zinc cyanamide (ZnCN2) in I-42d was studied in PBEsol, with HSE06's band energies, where its abs(S) at ne = 10¹⁸ cm⁻³ (same model) equals 420 uV/K and its HSE06 electron DOS effective mass equals 0.79 m_0.